First-principles data

Compound	Space group	System	experiment	Theory	Remark	Result
B1 NbC	-	ε_biax = -1.6% in the (001) plane	-	GGA-PBE	-	density of states within about 0.2 eV of the Fermi energy 0.349 states/eV per atom; mean carrier speed at the Fermi energy 8.363 10⁵ m/s
ordered In0.5Ga0.5Sb0.75P0.25	R3m, No. 160	-	-	PBE0	-	theoretical direct gap Eg,dir 0.503 eV
Ca2HgSb	Fm-3m, No. 225	-	-	GGA-PBEsol	-	ΔEf -0.78 eV/atom
GdBiV2O8	I-4m2, No. 119	-	-	GGA-PBE	doubtful	electron effective mass 2.56 m₀
AgZnN	P63/mmc	-	-	r²SCAN	-	cell volume per atom 13.5 Å^3/atom
wurtzite InN	P63mc	-2% biaxial strain in the (10-10) plane	-	GFN1-xTB (tight binding)	-	strain energy per atom 5.603 meV/atom; ⟨σ∥⟩ (tension positive) -2.610 GPa
Hf3Zr2S10	C2/m	+2% uniaxial strain along [010], other dimensions held	-	PBE+D3(BJ)	doubtful	electron effective mass 0.61 m₀
HfTaC2	C2/m, No. 12	ordered, space group P4/mmm	-	DFT-LDA	doubtful: it includes the strain energy of another functional's geometry	energy per atom referenced to the Cm atomic arrangement 13.09 meV/atom
Ba2CrVS6	P-3m1, No. 164	-	-	GGA-PBE	-	total magnetic moment per atom 0.25 μB per atom
CoSb6Te2	P-62m, No. 189	under 1 GPa	-	DFT-LDA	-	(V − V0)/V0 -1.776 %
Cd5ZnO6	P-3m1, No. 164	-	-	GGA-PBE	doubtful: it includes the strain energy of another functional's geometry	ΔEf -1.11 eV/atom
ZrWSn2Se4S4	C2/m, No. 12	ε_biax = -0.75% in the (100) plane	-	r²SCAN	-	strain energy per atom 0.770 meV/atom; ⟨σ∥⟩ (tension positive) -0.543 GPa
ZrZn3	C2/m	on the lattice of ZrAl3	-	GGA-PBEsol	-	density of states within about 0.2 eV of the Fermi energy 0.738 states/eV per atom
Al4NPSb2	R3m, No. 160	under 0.5 GPa	-	r²SCAN	-	(V − V0)/V0 -0.698 %
AlOI	Pmmn, No. 59	-	-	PBE+D3(BJ)	-	theoretical direct gap Eg,dir 2.176 eV
ordered PtNiGe0.5Si1.5	Pm, No. 6	-	-	PET-OMat-S (machine-learned potential)	-	ΔEf -0.50 eV/atom
Al3NPAs	P3m1	+2% biaxial strain in the (0001) plane, other dimensions held	-	r²SCAN	-	strain energy per atom 9.565 meV/atom; ⟨σ∥⟩ (tension positive) 4.222 GPa
MgPbBi2	P4/mmm, No. 123	(001) plane strained biaxially by +2.4%, remaining dimensions unchanged	-	DFT-LDA	doubtful	strain energy per atom 10.19 meV/atom
HfTiO4	Pmc21	+0.75% biaxial strain in the (100) plane	-	r²SCAN+D3(BJ)-ATM	-	reciprocal of the direction-averaged inverse hole effective mass 3.506 m₀
AlBAs2	C2/m, No. 12	-	-	rVV10	-	cell volume per atom 18.9 Å^3/atom
TlLiOS	P4/nmm, No. 129	-	-	r²SCAN	doubtful: it includes the strain energy of another functional's geometry	ΔEf -0.71 eV/atom
tetragonal WSi2	I4/mmm, No. 139	-	formation enthalpy -22.4 kcal/mol, or -0.324 eV/atom (tetragonal)	DFT-LDA	-	ΔEf -0.43 eV/atom
NbPCl	P-6m2	on the lattice of NbPBr	-	optB88-vdW	-	density of states within about 0.4 eV of the Fermi energy 0.743 states/eV per atom
Co3PdPt2	P3m1	-	-	GGA-PBEsol	-	density of states within about 0.2 eV of the Fermi energy 0.941 states/eV per atom; spin polarisation of the electronic states near the Fermi level -60.98 %; maximum spin magnetic moment on a single atom 2.005 Bohr magnetons